DFT results

1. gas-phase reaction NbOCl3 → NbOCl2 + Cl: a collision-limit estimate on PBE0-D3(BJ) with Lindemann falloff (remark: not checked against measurements) log10 of the upper-bound first-order rate constant (s⁻¹) at 300 °C under 100 Pa of N₂ -23.0
2. gas-phase reaction cyclo[C(CH3)CH2CH2CHCHCH] → cyclo[C(CH3)CH2CHCHCHCH] + H: a collision-limit estimate on ωB97M-V//PBE0-D3(BJ) with Lindemann falloff (remark: not checked against measurements) log10 of the upper-bound first-order rate constant (s⁻¹) at 300 °C under 100 Pa of N₂ -11.8